Calculated properties

When Y3Pt4Ga2 [C2/m] is calculated with DFT (r2SCAN), the closest Pt–Ga contact distance is 2.51 Å and the closest Y–Pt contact distance is 2.91 Å.
When RuCu4Zn5 [Pmmm] is calculated with DFT (r2SCAN), the electron occupation of the 4d subshell per ruthenium atom is 7.8, the mean energy of the filled ruthenium 4d states measured from the Fermi level is -2.14 eV, the electron occupation of the 3d subshell per copper atom is 9.8, the mean energy of the filled copper 3d states measured from the Fermi level is -3.40 eV, the electron occupation of the 3d subshell per zinc atom is 10 and the mean energy of the filled zinc 3d states measured from the Fermi level is -7.62 eV.
We ran DFT (r2SCAN) on Ag2GaSn [P4/mmm] and found that its DOS at EF is 0.30 per eV per atom.
When Rb2RhCl2F4 [I4/mmm] is calculated with DFT (r2SCAN), the effective mass of holes in the a–b plane is 4.4 mₑ and the hole eff. mass (c direction) is 2.7 mₑ.
When Li4Au2InAl [P-4m2] is calculated with DFT (r2SCAN), the unscreened plasma energy of the conduction electrons is 7.25 eV, the lowest-energy plasmon is 3.12 eV, the width Δ(ħω) of the transparency band above the plasmon is 0.00 eV, the negative of the ratio of the real to the imaginary part of the permittivity at 633 nm is 4.4, the solar absorptance of an opaque sample is 17 % and the daylight transmission at 10 nm thickness is 59 %.
When Ca6Ni5O15 [P21] is calculated with r²SCAN+U, the C46 is 4.4 GPa.
When La4SiTe2Se [P2/m] is calculated with r²SCAN+rVV10, the CIE 1976 lightness is 58, the CIELAB a* is 1, the CIELAB yellow-blue coordinate b* is -3 and the chroma (C*ab) is 3.
We ran GW (G0W0@r²SCAN) on ordered In0.5Al0.5N [Pmc21] and found that its calculated minimum vertical gap between the valence and conduction bands is 2.81 eV, its QP weight at the VBM is 0.77, its quasiparticle weight at the conduction band minimum is 0.81, its calculated band-gap energy (incl. SOC) is 2.81 eV and its calculated direct band gap with SOC is 2.81 eV. Measurements on In0.5Al0.5N (alloy, wurtzite, P63mc) find an optical gap of 2.56 eV (film, sputtered on sapphire, degenerate n-type 10^20-10^21 cm-3, Burstein-Moss shifted).